{"compound": "monoclinic HfO2", "space_group": "P21/c", "system": "Si on Hf's site next to interstitial H, charge 0, spin 1/2, about C1 symmetry, nucleus: O with 1 Si at 1.67 Å and 2 Hf at 2.13 to 2.18 Å, 1.67 Å from the atom with the most spin", "method": "PBEsol on HSE06 geometries", "remark": "this charge is never the stable one", "Fermi contact hyperfine coupling a_iso of ¹⁷O [MHz]": -51.3, "¹⁷O anisotropic HFCC A_aniso (A∥ = A_iso + 2A_aniso) [MHz]": -12.7, "¹⁷O nuclear quadrupole coupling e²Qq/h [MHz]": -2.74, "local spin population from Voronoi analysis [electrons]": 0.077}
{"compound": "O4SiZr", "space_group": "No. 141", "system": "Va_Zr defect, charge +1, spin 1/2, about C1 symmetry, nucleus: O with 1 Si at 1.60 Å and 2 Zr at 2.15 to 2.30 Å, 2.76 Å from the atom with the most spin", "method": "r²SCAN on HSE06 geometries", "remark": "the state is in doubt; in a test radical the isotropic part was over 25% off the all-electron value", "Fermi contact hyperfine coupling a_iso of ¹⁷O [MHz]": -2.49, "¹⁷O anisotropic HFCC A_aniso (A∥ = A_iso + 2A_aniso) [MHz]": -5.74}